Within DFT-HSE06, a pair made of a tantalum substitutional on hafnium and a nitrogen substitutional on oxygen (Ta_Hf–N_O) in ordered Hf₀.₅Zr₀.₅O₂ in Pc (ordered alloy, ground-state structure in each charge state) (remark: not checked against measurements) is found to have a change in formation energy at a hydrostatic volume change of -1.5% (charge -2, Fermi level at the valence band top) of 100 meV, a change in formation energy at a hydrostatic volume change of +1.5% (charge -2, Fermi level at the valence band top) of -93 meV, a change in formation energy at -2% biaxial strain in the (001) plane (charge -2, Fermi level at the valence band top) of 17 meV, a change in formation energy at +2% biaxial strain in the (001) plane (charge -2, Fermi level at the valence band top) of -131 meV, a change in formation energy at -1% strain under uniaxial stress along [100] (charge -2, Fermi level at the valence band top) of -24 meV and a change in formation energy at +1% strain under uniaxial stress along [100] (charge -2, Fermi level at the valence band top) of 18 meV.
A lead substitutional on cadmium (Pb_Cd) in CdTe (net magnetization 1 μB (q = +1), 0 μB (q = 0)) was studied in r²SCAN + one-dimensional multiphonon theory with HSE06 coupling (remark: from an extrapolated curve; other routes probably dominate; depends on where the coupling is taken; such values missed their lab check badly, and real capture can be far faster), where its direct multiphonon capture cross-section at 300 K (hole capture at charge 0) equals 6.4e-18 cm².
A palladium substitutional on titanium (Pd_Ti) in rutile TiO₂ (charge +2, spin 1, about Cs symmetry, nucleus: Ti with 6 O at 1.81 to 2.14 Å, 2.14 Å from the atom with the most spin) was studied in DD-PBE0 on HSE06 geometries (remark: a lower, rearranged state exists), where its net spin on the atom (in its Voronoi cell) equals -0.033 electrons.
Within DFT-r2SCAN, a near-interfacial V_O center in the SiO₂ (amorphous)/β-Ga₂O₃(-201) stack (2.9 Å into β-Ga₂O₃ from interface 1, site bonded to 4 Ga) (remark: one site in one model; shallow levels aren't counted) is found to have a stable charge with the Fermi level at the VBM of β-Ga2O3 of 2 e and a stable charge with the Fermi level at the CBM of β-Ga2O3 of -2 e.
Within DFT-HSE06, a pair made of a vanadium substitutional on silicon and an aluminum substitutional on silicon in 4H-SiC (lowest-energy configuration for each charge state) (remark: the pair may not be bound; not checked against measurements) is found to have a transition level above valence band (-1/-2) of 2.58 eV, a pressure coefficient of the transition level's height above the valence band (-1/-2) of 17 meV/GPa and a pressure coefficient of the transition level's depth below the conduction band (-1/-2) of -15 meV/GPa.
A C atom (in CH3; bonded to 3 H, and to Pt of the surface; one of 2 alike) of reacted InMe3 (split into CH3In (on Pt) and 2 × CH3 (on Pt)) on clean Pt(111) (adsorbed at a surface density of 0.94 × 10¹⁴ per cm²) was studied in r²SCAN ΔSCF on r²SCAN+rVV10 geometries (remark: its lab check passed, but had no case like this; other products may be lower), where its core-level C 1s binding energy (from the Fermi level, calibrated to one measured line) equals 283.02 eV.
An O atom (bonded to 3 In and 1 Ga; 3.70 Å from the defect) at interstitial H (charge -1; as H on metal; nearest metals In at 1.8 Å, In at 2.2 Å, In at 2.8 Å, Ga at 3.6 Å and In at 3.6 Å) in amorphous In-Ga-Zn oxide (In:Ga:Zn = 3:1:1) was studied in LAK on r²SCAN geometries (remark: such values missed their lab check; a learned potential made the glass; the structure isn't a minimum in HSE06; usually not the lowest form at this charge; includes a lasting rearrangement of the glass), where its quadrupole coupling C_Q of ¹⁷O equals 4.40 MHz.
An O atom (bonded to 3 Ga; 2.85 Å from the defect) at an O vacancy with one H 3.5 Å away (charge -1; as H on metal; the missing O was bonded to 2 Ga and 1 Zn; the metals nearest to the vacant site are Ga at 1.3 Å, Ga at 1.8 Å, Zn at 2.1 Å, Ga at 3.2 Å and Ga at 3.5 Å) in a-GaZnO (Ga:Zn = 2:1) was studied in LAK on r²SCAN geometries (remark: such values missed their lab check; a learned potential made the glass; metals trap two of the electrons), where its quadrupole coupling C_Q of ¹⁷O equals 5.66 MHz.
Within RPBE//rev-vdW-DF2, SiH2Cl2 adsorbed on Si-terminated TaSi2(10-12) precovered with 6.5 I per nm² (1.53 nm² cell) (remark: the same calculation in rev-vdW-DF2 missed its lab check on clean surfaces; the surface itself rearranges; an adsorbed state may be short-lived; it may split as it lands; the search may have missed a lower arrangement of the layer; it binds differently on the clean surface) is found to have a change in adsorption energy from the clean surface (positive if weaker) of 0.08 eV.
A pair made of a zirconium substitutional on hafnium and a silicon substitutional on hafnium (Zr_Hf–Si_Hf) in monoclinic HfO₂ (charge +1, spin 1/2, about C1 symmetry, nucleus: Zr with 7 O at 2.01 to 2.52 Å, part of the defect, 4.1 Å from the atom with the most spin) was studied in DD-PBE0 on HSE06 geometries (remark: the isotropic part is numerically unsure by about 3 MHz; the isotropic part lacks core polarization), where its isotropic ⁹¹Zr hyperfine coupling a equals 0.12 MHz.
Within r²SCAN + one-dimensional multiphonon theory with HSE06 coupling, a germanium substitutional on lanthanum (Ge_La) in hexagonal La₂O₃ in P-3m1 (net magnetization 1 μB (q = 0), 0 μB (q = -1), metastable geometry for q = 0) (remark: one charge is never the lowest (negative U); the host also self-traps holes; from an extrapolated curve; other routes probably dominate; such values missed their lab check badly, and real capture can be far faster) is found to have a direct multiphonon capture cross-section at 300 K (hole capture at charge -1) of 8.3e-15 cm².
Within a mean-field microkinetic model on RPBE//rev-vdW-DF2 (worse than guessing on published processes), W growth on W(110) by thermal ALD, half-cycle A: WOF₄, half-cycle B: Si₂H₆ (doses: 10 Pa for 2 s then 100 Pa for 10 s, with 5 s purges) (remark: this model missed its lab check; some by-products' volatility is assumed; saturation is unsure, as dense layers rebuild the surface; self-limited growth) is found to have a net W growth per cycle (200 °C) of 7.0 atoms/nm², a net W growth per cycle (300 °C) of 8.0 atoms/nm² and a net W growth per cycle (400 °C) of 7.4 atoms/nm².